Computed values

* aqueous-phase [Ga(C6H5O3)(H2O)4]2+, octahedral, singlet, ligand bound by 1 carbonyl O and 1 phenolic O; ligand, in any protonation state: maltolate: B3LYP-D4/C-PCM with no outer waters d(O–H) of the most positively charged hydrogen 0.974 Å, ZPVE 535.0 kJ/mol, co-ordination number of the gallium centre 6
* [Ni(SO4)2(H2O)4]2− in water, octahedral, triplet, ligand bound by 2 sulfuryl O; ligand, in any protonation state: sulfate: B3LYP-D4/C-PCM with no outer waters d(O–H) of the most positively charged hydrogen 0.970 Å, ZPVE 356.9 kJ/mol, co-ordination number of the nickel centre 6
* C4H8NO4 monocation in an aqueous medium, singlet, protonated at amine N and carboxyl O ×2; ligand, in any protonation state: iminodiacetate: B3LYP-D4/C-PCM with no outer waters d(O–H) of the most positively charged hydrogen 0.978 Å, ZPVE 360.2 kJ/mol
* [Ge(C6H4O2)(OH)3]⁻ anion in water, trigonal bipyramidal, singlet, ligand bound by 2 phenolic O; ligand, in any protonation state: catecholate: B3LYP-D4/C-PCM with no outer waters d(O–H) of the most positively charged hydrogen 0.970 Å, ZPVE 337.0 kJ/mol, co-ordination number of the germanium centre 5
* aqueous [Sb(C2H4NO2)(OH)3]⁻, seesaw, singlet, ligand bound by 1 amine N; ligand, in any protonation state: glycinate: B3LYP-D4/C-PCM with no outer waters d(O–H) of the most positively charged hydrogen 0.971 Å, ZPVE 283.1 kJ/mol, co-ordination number of the antimony centre 4
* [Ta(C2F3O2)(OH)4(H2O)] dissolved in water, distorted octahedral, singlet, ligand bound by 1 carboxyl O; ligand, in any protonation state: trifluoroacetate: B3LYP-D4/C-PCM with no outer waters d(O–H) of the most positively charged hydrogen 0.972 Å, ZPVE 272.3 kJ/mol, co-ordination number of the tantalum centre 6
* aqueous-phase [Ru(HO2)2(H2O)4]2+, octahedral, singlet, ligand bound by 2 O, protonated at O ×2; ligand, in any protonation state: peroxide: B3LYP-D4/C-PCM with no outer waters d(O–H) of the most positively charged hydrogen 0.974 Å, ZPVE 361.9 kJ/mol, co-ordination number of the ruthenium centre 6
* [Fe(C3H4N2)(H2O)5]³⁺(aq), octahedral, sextet, ligand bound by 1 ring N, protonated at ring N; ligand, in any protonation state: imidazole: B3LYP-D4/C-PCM with no outer waters d(O–H) of the most positively charged hydrogen 0.974 Å, ZPVE 518.4 kJ/mol, co-ordination number of the iron centre 6
* aqueous-phase [Fe(C3H4N2)(H2O)5]2+, octahedral, quintet, ligand bound by 1 ring N, protonated at ring N; ligand, in any protonation state: pyrazole: B3LYP-D4/C-PCM with no outer waters d(O–H) of the most positively charged hydrogen 0.971 Å, ZPVE 510.3 kJ/mol, co-ordination number of the iron centre 6
* [TiF(OH)4]⁻ anion in water, trigonal bipyramid, spin singlet: B3LYP-D4/C-PCM with no outer waters d(O–H) of the most positively charged hydrogen 0.970 Å, ZPVE 137.3 kJ/mol, co-ordination number of the titanium centre 5
* [VCl(OH)3(H2O)]⁻ anion in water, trigonal bipyramidal, triplet: B3LYP-D4/C-PCM with no outer waters d(O–H) of the most positively charged hydrogen 0.971 Å, ZPVE 168.8 kJ/mol, co-ordination number of the vanadium centre 5
* Zn(C3H5O3)(H2O)5⁺ (aq), octahedral, singlet, ligand bound by 1 carboxyl O, protonated at alcohol O; ligand, in any protonation state: L-lactate: B3LYP-D4/C-PCM with no outer waters d(O–H) of the most positively charged hydrogen 0.971 Å, ZPVE 539.6 kJ/mol, co-ordination number of the zinc centre 6
* Al(C2H4NO2)(OH)(H2O)3⁺ (aq), octahedral, singlet, ligand bound by 1 amine N and 1 carboxyl O; ligand, in any protonation state: glycinate: B3LYP-D4/C-PCM with no outer waters d(O–H) of the most positively charged hydrogen 0.972 Å, ZPVE 421.4 kJ/mol, co-ordination number of the aluminum centre 6
* [Ru(C6H15NO3)(H2O)3]³⁺(aq), octahedral, doublet, ligand bound by 2 alcohol OH and 1 amine N, protonated at alcohol O and coordinated alcohol O ×2; ligand, in any protonation state: triethanolamine: B3LYP-D4/C-PCM with no outer waters d(O–H) of the most positively charged hydrogen 0.975 Å, ZPVE 804.8 kJ/mol, co-ordination number of the ruthenium centre 6
* [Ge(C2H4NO2)2(OH)2] dissolved in water, octahedral, singlet, ligand bound by 2 amine N and 2 carboxyl O; ligand, in any protonation state: glycinate: B3LYP-D4/C-PCM with no outer waters d(O–H) of the most positively charged hydrogen 0.969 Å, ZPVE 447.8 kJ/mol, co-ordination number of the germanium centre 6
* [SnF(OH)3(H2O)2] dissolved in water, octahedrally coordinated, singlet spin state: B3LYP-D4/C-PCM with no outer waters d(O–H) of the most positively charged hydrogen 0.973 Å, ZPVE 233.1 kJ/mol, co-ordination number of the tin centre 6
* [VF5(H2O)] dissolved in water, octahedrally coordinated, singlet spin state: B3LYP-D4/C-PCM with no outer waters d(O–H) of the most positively charged hydrogen 0.974 Å, ZPVE 96.6 kJ/mol, co-ordination number of the vanadium centre 6
* [Zr(HPO4)(OH)2(H2O)3] dissolved in water, pentagonal bipyramidal, singlet, ligand bound by 2 phosphoryl O, protonated at phosphoryl O; ligand, in any protonation state: phosphate: B3LYP-D4/C-PCM with no outer waters d(O–H) of the most positively charged hydrogen 0.971 Å, ZPVE 331.2 kJ/mol, co-ordination number of the zirconium centre 7
* Cu(C6H5N3)(H2O)2⁺ (aq), distorted T-shaped, singlet, ligand bound by 1 ring N, protonated at ring N; ligand, in any protonation state: benzotriazole: B3LYP-D4/C-PCM with no outer waters d(O–H) of the most positively charged hydrogen 0.971 Å, ZPVE 409.4 kJ/mol, co-ordination number of the copper centre 3
* aqueous [Cd(C2H6O7P2)(H2O)4], octahedral, singlet, ligand bound by 2 phosphoryl O, protonated at alcohol O and phosphoryl O ×2; ligand, in any protonation state: 1-hydroxyethane-1,1-diphosphonate: B3LYP-D4/C-PCM with no outer waters d(O–H) of the most positively charged hydrogen 0.973 Å, ZPVE 537.4 kJ/mol, co-ordination number of the cadmium centre 6
* Ni(C2H4NO2)(H2O)4⁺ (aq), octahedral, triplet, ligand bound by 1 amine N and 1 carboxyl O; ligand, in any protonation state: glycinate: B3LYP-D4/C-PCM with no outer waters d(O–H) of the most positively charged hydrogen 0.971 Å, ZPVE 442.3 kJ/mol, co-ordination number of the nickel centre 6
* [Hf(C3H4O3)(OH)2(H2O)3] dissolved in water, pentagonal bipyramidal, singlet, ligand bound by 1 alcohol O and 1 carboxyl O; ligand, in any protonation state: L-lactate: B3LYP-D4/C-PCM with no outer waters d(O–H) of the most positively charged hydrogen 0.971 Å, ZPVE 446.5 kJ/mol, co-ordination number of the hafnium centre 7
* [Zr(C2H5O7P2)(OH)(H2O)4] dissolved in water, dodecahedral, singlet, ligand bound by 3 phosphoryl O, protonated at alcohol O and phosphoryl O; ligand, in any protonation state: 1-hydroxyethane-1,1-diphosphonate: B3LYP-D4/C-PCM with no outer waters d(O–H) of the most positively charged hydrogen 0.972 Å, ZPVE 552.5 kJ/mol, co-ordination number of the zirconium centre 8
* [TiOCl2(OH)(H2O)2]⁻ anion in water, geometry: distorted octahedral, multiplicity: 1: B3LYP-D4/C-PCM with no outer waters d(O–H) of the most positively charged hydrogen 0.971 Å, ZPVE 175.0 kJ/mol, co-ordination number of the titanium centre 6
* [Ir(NH3)5(H2O)]³⁺(aq), octahedrally coordinated, singlet spin state: B3LYP-D4/C-PCM with no outer waters d(O–H) of the most positively charged hydrogen 0.974 Å, ZPVE 592.4 kJ/mol, co-ordination number of the iridium centre 6
* aqueous [SiO(C2H5O2)(OH)2]⁻, tetrahedral, singlet, ligand bound by 1 alcohol O, protonated at alcohol O; ligand, in any protonation state: ethylene glycol: B3LYP-D4/C-PCM with no outer waters d(O–H) of the most positively charged hydrogen 0.968 Å, ZPVE 282.2 kJ/mol, co-ordination number of the silicon centre 4
* aqueous [Zn(C6H5O2)(H2O)4]⁺, octahedral, singlet, ligand bound by 1 phenolic O and 1 phenolic OH, protonated at coordinated phenolic O; ligand, in any protonation state: catecholate: B3LYP-D4/C-PCM with no outer waters d(O–H) of the most positively charged hydrogen 0.971 Å, ZPVE 511.4 kJ/mol, co-ordination number of the zinc centre 6
* aqueous-phase [Cr(H2O)6]2+, spin quintet, in an octahedral ligand field: B3LYP-D4/C-PCM with no outer waters d(O–H) of the most positively charged hydrogen 0.972 Å, ZPVE 378.2 kJ/mol, symmetric Cr–L stretch frequency (harmonic) 348 cm⁻¹, co-ordination number of the chromium centre 6
* [ReO2F3(H2O)] dissolved in water, geometry: distorted octahedral, multiplicity: 1: B3LYP-D4/C-PCM with no outer waters d(O–H) of the most positively charged hydrogen 0.973 Å, ZPVE 100.4 kJ/mol, co-ordination number of the rhenium centre 6
* [GeF3(OH)(H2O)2] dissolved in water, octahedrally coordinated, singlet spin state: B3LYP-D4/C-PCM with no outer waters d(O–H) of the most positively charged hydrogen 0.975 Å, ZPVE 185.3 kJ/mol, co-ordination number of the germanium centre 6
* Ti(H3SiO4)(OH)2(H2O)3⁺ (aq), distorted octahedral, singlet, ligand bound by 1 O, protonated at O ×3; ligand, in any protonation state: silicate: B3LYP-D4/C-PCM with no outer waters d(O–H) of the most positively charged hydrogen 0.972 Å, ZPVE 387.4 kJ/mol, co-ordination number of the titanium centre 6
* [Si(C2H3O2)2(OH)2] dissolved in water, tetrahedral, singlet, ligand bound by 2 carboxyl O; ligand, in any protonation state: acetate: B3LYP-D4/C-PCM with no outer waters d(O–H) of the most positively charged hydrogen 0.970 Å, ZPVE 343.7 kJ/mol, co-ordination number of the silicon centre 4